DFT results

At the HSE level, KThCuPo3 (space group Cmcm) shows a computed Eg^dir of 1.46 eV and a computed electronic band gap Eg with SOC included of 0.76 eV.
According to HSE, ordered Rb0.75Li0.25MgTeBr (space group P-43m) has a computed Eg^dir of 3.76 eV and a computed electronic band gap Eg with SOC included of 3.51 eV.
At the HSE level, DyIn3O6 (space group Pcca) (remark: 4f levels left out) shows a computed Eg^dir of 3.06 eV and a computed electronic band gap Eg with SOC included of 3.06 eV.
According to HSE, Cs2SnTe3 (space group P-1) has a computed Eg^dir of 1.89 eV and a computed electronic band gap Eg with SOC included of 1.68 eV.
According to HSE, Al3SbBr6 (space group P2_1) has a computed Eg^dir of 4.25 eV.
According to HSE, EuMgHg10Se4S8 (space group P1) has a computed Eg^dir of 0.38 eV.
According to HSE, MgScBO4 (space group Pnma) has a computed Eg^dir of 6.60 eV.
At the HSE level, Ag4Bi2O5 (space group Pnna) shows a computed Eg^dir of 2.91 eV.